Simulation summary

HISS predicts that O added to a regular Si-Si bond near the interface of SiO$_{2}$ on Si-strained Si$_{0.5}$Ge$_{0.5}$(001) (1.6 Å into the Si0.5Ge0.5 from interface 1) (remark: one site in one model; shallow levels aren't counted) has a stable charge state for E$_{F}$ from E$_{V}$ to E$_{C}$ in Si$_{0.5}$Ge$_{0.5}$ of 0.00 e.